bare Ru(0001), O atom (bonded to C, and to Ru of the surface) of intact adsorbed Ru(acac)3, coverage 0.63 per nm² by PBEsol ΔSCF on r2SCAN+rVV10 geometries (remark: not checked against measurements; partly dissociated, with a bond stretched by over 18%) → EB(O 1s) + Φ(adsorbate-free surface) − EB(O 1s of O bonded to 2 H in gas-phase H2O) -3.98 eV
single-layer MoS2 with an amorphous HfO2 overlayer, O atom (bonded to 4 Hf at 2.02 to 2.70 Å; 2.3 Å from the defect's centre; 4.7 Å into the amorphous HfO2 from the interface) at an O vacancy (charge 0; 5.1 Å into the amorphous HfO2 from the interface) in a stack by PBEsol ΔSCF on HSE06+D3(BJ) geometries (remark: atoms' shifts narrowly missed their lab check; one small model of the interface) → O 1s binding energy shift with respect to the same atom without the defect 0.06 eV, O 1s core-level shift in the initial-state approximation, with respect to the same atom in the absence of the defect 0.19 eV, final-state (screening) contribution to the O 1s binding energy shift relative to the same atom in the defect-free structure -0.13 eV
amorphous mixed oxide of indium, gallium and zinc in the atomic proportions 1:1:2, O atom (neighbours Zn at 2.03 Å (which has 4 O), In at 2.11 Å (6 O), Ga at 2.15 Å (5 O), In at 2.31 Å (4 O), Zn at 2.45 Å (5 O); 3.26 Å from the defect) at an O vacancy holding one H (charge -1; as H on metal; the missing O was bonded to 1 In, 1 Ga and 2 Zn; nearest metals In at 2.0 Å, Zn at 2.0 Å, Zn at 2.1 Å, Ga at 2.2 Å and Zn at 3.4 Å) by r2SCAN ΔSCF (remark: not checked against measurements; a learned potential made the glass; metals trap two of the electrons, and in HSE06 such forms are almost never as stable as charge +1; without the cell's charged background, about 0.2 eV higher per unit of positive charge) → O 1s XPS binding energy shift vs. the mean over O atoms in the defect-free film -0.89 eV
monoclinic HfO2 in P21/c, Nb substituting for Hf adjacent to a vacant Hf site, charge -3, atom: O with 1 Nb at 1.85 Å and 1 Hf at 2.02 Å, 1.9 Å from the defect by PBEsol ΔSCF on r2SCAN geometries (remark: such values missed their lab check) → O 1s BE shift referenced to the same crystallographic site in the pristine host -0.77 eV, ΔEB(O 1s) relative to the perfect-crystal O site average -1.00 eV
bilayer of a-HfO2 on top of a-InGaZnO4, O atom (bonded to 1 H at 0.96 Å, 1 Zn at 2.15 Å and 2 In at 2.24 to 2.35 Å; bonded to the added H; 4.9 Å into the amorphous InGaZnO4 from the interface) at a Ga vacancy with added 2 H (charge -1; 4.0 Å into the amorphous InGaZnO4 from the interface) in a stack by r2SCAN ΔSCF on HSE06 geometries (remark: atoms' shifts narrowly missed their lab check; one small model of the interface; includes a wider rearrangement of the stack; the passivant doesn't stay bonded at the defect) → core-level shift (CLS) of O 1s from its mean binding energy inside the pristine (defect-free) amorphous InGaZnO4 1.74 eV
HfO2/SiO2/Si(001), O atom (bonded to 3 Hf at 1.99 to 2.68 Å; 2.5 Å from the defect's centre; 3.3 Å into the amorphous HfO2 from the SiO2/HfO2 interface nearest the channel's upper face) at an O vacancy (charge 0; 1.6 Å into the amorphous HfO2 from the SiO2/HfO2 interface nearest the channel's upper face) in a stack by HSE06 ΔSCF (remark: atoms' shifts narrowly missed their lab check; one small model of the interface; atoms move off their sites; the defect has rebonded away from its first site; includes this model's interface dipole) → O 1s CLS vs. the average BE in the interior of the defect-free a-SiO2 layer atop the channel -2.56 eV
α-cristobalite SiO2(101) with 4.9 single silanols per nm², O atom (in C4H10AlO3; bonded to 2 O) of the adsorbed product of the step O-AlEt2* + O3 → O-AlEt(CH2CH2-OOOH)* (earlier: AlEt3 monomer binds at O-H and loses Et as C2H6), coverage 0.61 per nm² by HSE06 ΔSCF on r2SCAN+rVV10 geometries (remark: not checked against measurements; the product may have lower forms; less sure, as electrons probably drifted into a level that the hole pulls down) → O 1s CLS vs. O bonded to 2 O in gas-phase O3 -7.30 eV
rhombohedral LaAlO3 in R-3c, Mg on Al's site next to a vacancy of O, charge +1, atom: O with 1 Al at 1.83 Å, 1 Mg at 1.90 Å and 4 La at 2.51 to 2.86 Å, 1.9 Å from the defect by r2SCAN ΔSCF (remark: such values missed their lab check) → O 1s binding energy shift with respect to the pristine bulk -0.09 eV, initial-state component of the oxygen 1s XPS chemical shift, referenced to the defect-free host -0.10 eV, final-state relaxation contribution to the O 1s BE shift from the perfect-lattice value 0.01 eV
amorphous mixed oxide of indium, gallium and zinc in the atomic proportions 4:1:1, O atom (of a hydroxyl; neighbours Zn at 2.07 Å (which has 5 O), In at 2.25 Å (6 O), In at 2.31 Å (6 O); H at 0.969 Å; 0.97 Å from the defect) at interstitial H (charge -1; as a hydroxyl; nearest metals Zn at 2.4 Å, In at 2.5 Å, Zn at 2.7 Å, In at 2.8 Å and In at 3.0 Å) by LAK ΔSCF on r2SCAN geometries (remark: a learned potential made the glass; it may ionize in a larger cell; metals trap two of the electrons, and in HSE06 such forms are almost never as stable as charge +1; without the cell's charged background, about 0.2 eV higher per unit of positive charge) → O 1s XPS binding energy shift vs. the mean over O atoms in the defect-free film 1.31 eV
a-Ga-Zn-O (cation ratio Ga:Zn = 1:5), O atom (neighbours Zn at 1.94 Å (which has 4 O), Zn at 2.02 Å (4 O), Zn at 2.07 Å (4 O), Zn at 2.10 Å (4 O), Zn at 2.28 Å (5 O); 2.67 Å from the defect) at interstitial H (charge -1; as H on metal; nearest metals Zn at 1.7 Å, Zn at 1.8 Å, Zn at 2.8 Å, Zn at 3.3 Å and Zn at 3.4 Å) by r2SCAN ΔSCF (remark: not checked against measurements; a learned potential made the glass; usually not the lowest form at this charge; without the cell's charged background, about 0.2 eV higher per unit of positive charge) → O 1s XPS binding energy shift vs. the mean over O atoms in the defect-free film -0.71 eV
a-Ga-Zn-O (cation ratio Ga:Zn = 2:1), O atom (neighbours Ga at 1.85 Å (which has 4 O), Ga at 1.87 Å (4 O), Ga at 1.97 Å (5 O)) (the lower in initial-state shift of 2 such), quenched, defect-free, sample ID 3 by HSE06 ΔSCF on r2SCAN geometries (remark: not checked against measurements; a learned potential made the glass) → O 1s XPS binding energy shift vs. the mean over O atoms in the defect-free film 0.29 eV
a-In-Zn-O (cation ratio In:Zn = 2:1), O atom (neighbours Zn at 2.06 Å (which has 4 O), In at 2.17 Å (5 O), In at 2.18 Å (6 O), In at 2.18 Å (5 O); 3.25 Å from the defect) at an O vacancy (charge 0; the missing O was bonded to 3 In and 1 Zn; nearest metals In at 1.6 Å, Zn at 1.8 Å, In at 2.0 Å, In at 2.9 Å and In at 3.7 Å) by LAK ΔSCF on r2SCAN geometries (remark: not checked against measurements; a learned potential made the glass; includes a lasting rearrangement of the glass) → O 1s XPS binding energy shift vs. the mean over O atoms in the defect-free film 0.03 eV
4H-SiC(0001) with an overlayer of Al2O3, O atom (bonded to 1 C at 1.45 Å and 1 Al at 1.76 Å with an angle of 138°; 2.4 Å from the defect's centre; 0.6 Å into the amorphous Al2O3 from the interface at the C face (000-1) of 4H-SiC) at an O vacancy (charge 0; 1.8 Å into the amorphous Al2O3 from the interface at the C face (000-1) of 4H-SiC) in a stack by HSE06 ΔSCF (remark: atoms' shifts narrowly missed their lab check; one small model of the interface) → core-level shift (CLS) of O 1s from its mean binding energy inside the pristine (defect-free) amorphous Al2O3 -0.29 eV
bilayer of a-HfO2 on top of a-In3GaZn2O8, O atom (bonded to 2 Zn at 1.99 to 2.04 Å, 1 Hf at 2.12 Å and 1 In at 2.22 Å; 2.8 Å from the defect's centre; 1.1 Å into the amorphous In3GaZn2O8 from the interface) at an O vacancy with added NH (charge 0; 0.1 Å into the amorphous In3GaZn2O8 from the interface) in a stack by PBEsol ΔSCF on HSE06 geometries (remark: atoms' shifts narrowly missed their lab check; one small model of the interface; a lower structure may be missing) → core-level shift (CLS) of O 1s from its mean binding energy inside the pristine (defect-free) amorphous In3GaZn2O8 -0.41 eV, initial-state O 1s CLS vs. the mean line of the defect-free a-In3GaZn2O8 interior -0.37 eV, final-state contribution to the O 1s core-level shift relative to the mean line inside defect-free amorphous In3GaZn2O8 -0.04 eV
hafnon (HfSiO4), P substituting for Si adjacent to a vacant Si site, charge -3, atom: O with 1 P at 1.54 Å and 2 Hf at 2.19 to 2.40 Å, 1.5 Å from the defect by PBEsol ΔSCF on r2SCAN geometries (remark: such values missed their lab check) → O 1s binding energy shift with respect to the pristine bulk 0.42 eV
monoclinic Ga2O3, In substituting for Ga adjacent to Zn substituting for Ga, charge -1, on the Ga site with 6 O at 1.94 to 2.07 Å, atom: O with 2 Ga at 1.84 to 2.01 Å, 1 In at 2.12 Å and 1 Zn at 2.21 Å, 2.1 Å from the defect by r2SCAN ΔSCF (remark: such values missed their lab check) → O 1s BE shift referenced to the same crystallographic site in the pristine host -0.78 eV, ΔEB(O 1s) relative to the perfect-crystal O site average -0.68 eV, initial-state component of the oxygen 1s XPS chemical shift, referenced to the same crystallographic site in the defect-free host -0.79 eV, final-state contribution to the O 1s core-level shift relative to the same site in the perfect crystal 0.01 eV
amorphous mixed oxide of indium, gallium and zinc in the atomic proportions 2:3:1, O atom (of a hydroxyl; neighbours Ga at 1.85 Å (which has 4 O), Zn at 2.11 Å (5 O); H at 0.980 Å; 0.98 Å from the defect) at interstitial H (charge -1; as a hydroxyl; nearest metals Ga at 2.3 Å, Zn at 2.5 Å, Zn at 2.8 Å, Ga at 2.9 Å and In at 2.9 Å) by LAK ΔSCF on r2SCAN geometries (remark: a learned potential made the glass; it may ionize in a larger cell; metals trap two of the electrons, and in HSE06 such forms are almost never as stable as charge +1; without the cell's charged background, about 0.2 eV higher per unit of positive charge) → O 1s XPS binding energy shift vs. the mean over O atoms in the defect-free film 1.31 eV
amorphous In-Ga-Zn oxide (In:Ga:Zn = 1:4:1), O atom (neighbours Ga at 1.84 Å (which has 4 O), Ga at 1.86 Å (4 O), Ga at 2.05 Å (5 O), In at 2.50 Å (7 O)), defect-free, quenched sample 5 by LAK ΔSCF on r2SCAN geometries (remark: not checked against measurements; a learned potential made the glass) → O 1s XPS binding energy shift vs. the mean over O atoms in the defect-free film 0.56 eV
a-Ga-Zn-O (cation ratio Ga:Zn = 5:1), O atom (neighbours Ga at 1.81 Å (which has 4 O), Ga at 1.82 Å (4 O), Zn at 2.07 Å (4 O); 3.41 Å from the defect) at an O vacancy (charge 0; the missing O was bonded to 2 Ga and 1 Zn; nearest metals Ga at 1.2 Å, Ga at 1.6 Å, Zn at 2.5 Å, Ga at 3.1 Å and Ga at 3.3 Å) by LAK ΔSCF on r2SCAN geometries (remark: not checked against measurements; a learned potential made the glass) → O 1s XPS binding energy shift vs. the mean over O atoms in the defect-free film -0.36 eV
bilayer of a-La2O3 on top of a-HfO2, O atom (bonded to 4 La at 2.25 to 3.14 Å; 6.3 Å from the defect's centre; 4.9 Å into the amorphous La2O3 from the other interface) at an O vacancy (charge +1; spin moment 1 μB; 3.5 Å into the amorphous La2O3 from the interface) in a stack by r2SCAN ΔSCF on HSE06 geometries (remark: atoms' shifts narrowly missed their lab check; one small model of the interface; the mean of any spin-split line) → O 1s binding energy shift with respect to the same atom without the defect 0.08 eV
Al2O3 on Si(001), O atom (bonded to 3 Al at 1.73 to 2.03 Å; 3.3 Å from the defect's centre; 2.5 Å into the amorphous Al2O3 from the interface) at a Si dangling bond (backed by two Si and one O) (charge -1; 0.6 Å into the Si from the interface) in a stack by HSE06 ΔSCF (remark: atoms' shifts narrowly missed their lab check; one small model of the interface) → core-level shift (CLS) of O 1s from its mean binding energy inside the pristine (defect-free) amorphous Al2O3 -1.54 eV
ordered Hf0.5Zr0.5O2 in Pc, Al substituting for Zr adjacent to Y substituting for Hf, polar orthorhombic phase, Hf and Zr in alternate (001) planes, charge -2, atom: O with 1 Al at 1.86 Å, 1 Zr at 2.09 Å and 1 Y at 2.30 Å, 1.9 Å from the defect by HSE06 ΔSCF on r2SCAN geometries (remark: such values missed their lab check) → O 1s BE shift referenced to the same crystallographic site in the pristine host -0.77 eV, ΔEB(O 1s) relative to the perfect-crystal O site average -1.00 eV
monoclinic ZrO2, Ga substituting for Zr adjacent to a F interstitial defect, charge -2, on the O site with 3 Zr at 2.05 to 2.16 Å, atom: O with 1 Ga at 1.91 Å, 2 Zr at 2.07 to 2.08 Å and 1 F at 2.38 Å, 1.9 Å from the defect by r2SCAN ΔSCF (remark: such values missed their lab check) → O 1s BE shift referenced to the same crystallographic site in the pristine host -0.35 eV, ΔEB(O 1s) relative to the perfect-crystal O site average -0.57 eV, initial-state component of the oxygen 1s XPS chemical shift, referenced to the same crystallographic site in the defect-free host -0.42 eV, final-state contribution to the O 1s core-level shift relative to the same site in the perfect crystal 0.07 eV
a-In-Zn-O (cation ratio In:Zn = 5:1), O atom (of those within 4 Å) whose 1s level changes most at an O vacancy holding two H (charge 0) by LAK ΔSCF on r2SCAN geometries (remark: not checked against measurements; a learned potential made the glass; some sites aren't minima in HSE06; some sites include a lasting rearrangement of the glass) → mean shift in O 1s core-electron binding energy (ΔCEBE) across 8 sites, measured from the oxygen average in the defect-free film -0.12 eV, O 1s BE shift vs. the defect-free film's O mean (lowest of 8 sites) -0.84 eV, O 1s core-level binding energy shift relative to the O average in the defect-free film (maximum over 8 sites) 0.28 eV, O 1s ΔBE spread (1σ over 8 sites) 0.36 eV, average O 1s BE shift for the 3 sites with 3 In and 1 Zn nearest neighbors (vs. the O mean in the defect-free film) -0.20 eV, mean shift in O 1s core-electron binding energy (ΔCEBE) across the 4 sites whose first coordination shell is 4 In, measured from the O average in the defect-free film 0.11 eV
bare (111)-oriented rhodium surface, O atom (in CO; bonded to C) of the adsorbed product of the step Ni(CO)4 → Ni(CO)3* + CO*, θ = 1.01 nm⁻² by PBEsol ΔSCF on r2SCAN+rVV10 geometries (remark: not checked against measurements; the product may have lower forms) → BE(O 1s) + Φ(adsorbate-free surface) − BE(O 1s, O bonded to C in Ni(CO)4 gas) -4.60 eV
amorphous-phase In2O3, O atom (of a hydroxyl; neighbours In at 2.23 Å (which has 6 O), In at 2.38 Å (5 O), In at 2.59 Å (5 O); H at 0.986 Å; 0.99 Å from the defect) at interstitial H (charge -1; as a hydroxyl; nearest metals In at 2.5 Å, In at 2.6 Å, In at 2.8 Å, In at 2.9 Å and In at 3.0 Å) by LAK ΔSCF on r2SCAN geometries (remark: a learned potential made the glass; it may ionize in a larger cell; metals trap two of the electrons, and in HSE06 such forms are almost never as stable as charge +1; includes a lasting rearrangement of the glass; without the cell's charged background, about 0.2 eV higher per unit of positive charge) → O 1s XPS binding energy shift vs. the mean over O atoms in the defect-free film 0.88 eV
bilayer of a-Al2O3 on top of a-InGaZnO4, O atom (bonded to 1 S at 1.71 Å, 1 Al at 1.84 Å and 1 In at 2.15 Å; bonded to the added S; at the interface) at an O vacancy with added S (charge +2; 0.7 Å into the amorphous InGaZnO4 from the interface) in a stack by HSE06 ΔSCF (remark: atoms' shifts narrowly missed their lab check; one small model of the interface; includes a wider rearrangement of the stack; atoms move off their sites) → O 1s binding energy shift with respect to the same atom without the defect 2.45 eV
amorphous In-Ga-Zn oxide (In:Ga:Zn = 1:1:4), O atom (neighbours Ga at 1.87 Å (which has 4 O), Zn at 1.96 Å (4 O), In at 2.07 Å (4 O); 3.14 Å from the defect) at interstitial H (charge -1; as H on metal; nearest metals Zn at 1.9 Å, In at 1.9 Å, Zn at 2.2 Å, Zn at 2.5 Å and Zn at 3.2 Å) by LAK ΔSCF on r2SCAN geometries (remark: not checked against measurements; a learned potential made the glass; usually not the lowest form at this charge; includes a lasting rearrangement of the glass; without the cell's charged background, about 0.2 eV higher per unit of positive charge) → O 1s XPS binding energy shift vs. the mean over O atoms in the defect-free film -0.09 eV
bilayer of a-HfO2 on top of a-InGaZn4O7, O atom (bonded to 2 Zn at 1.95 to 1.97 Å and 1 Hf at 2.06 Å; 3.1 Å from the defect's centre; 0.5 Å into the amorphous InGaZn4O7 from the interface) at an O vacancy (charge 0; 2.7 Å into the amorphous InGaZn4O7 from the interface) in a stack by r2SCAN ΔSCF on HSE06 geometries (remark: atoms' shifts narrowly missed their lab check; one small model of the interface) → core-level shift (CLS) of O 1s from its mean binding energy inside the pristine (defect-free) amorphous InGaZn4O7 -0.28 eV
MgO, Ga substituting for Mg adjacent to Li substituting for Mg, charge 0, atom: O with 1 Ga at 1.99 Å, 4 Mg at 2.06 to 2.17 Å and 1 Li at 2.19 Å, 2.0 Å from the defect by r2SCAN ΔSCF (remark: such values missed their lab check) → O 1s binding energy shift with respect to the pristine bulk 0.08 eV, initial-state component of the oxygen 1s XPS chemical shift, referenced to the defect-free host 0.30 eV, final-state relaxation contribution to the O 1s BE shift from the perfect-lattice value -0.22 eV
a-In-Ga-O (cation ratio In:Ga = 3:1), O atom (of those within 4 Å) whose 1s level changes most at an O vacancy (charge 0) by LAK ΔSCF on r2SCAN geometries (remark: not checked against measurements; a learned potential made the glass; some sites may ionize in a larger cell; some sites aren't minima in HSE06; some sites include a lasting rearrangement of the glass) → average O 1s BE shift for the 3 sites with 3 In and 1 Ga nearest neighbors (vs. the O mean in the defect-free film) 0.45 eV, mean shift in O 1s core-electron binding energy (ΔCEBE) across the 5 sites whose first coordination shell is 4 In, measured from the O average in the defect-free film 0.02 eV, average O 1s BE shift for the 3 sites with 1 In and 2 Ga nearest neighbors (vs. the O mean in the defect-free film) 0.15 eV
bare (110)-oriented molybdenum surface, O atom (bonded to C and Hf) of intact adsorbed Hf(OiPr)4, θ = 0.65 nm⁻² by PBEsol ΔSCF on r2SCAN+rVV10 geometries (remark: not checked against measurements; a charge-transfer final state, so the main line may lie higher) → core-level O 1s binding-energy shift (relative to O bonded to C and Hf in gaseous Hf(OiPr)4, after adding the adsorbate-free surface's work function) -0.31 eV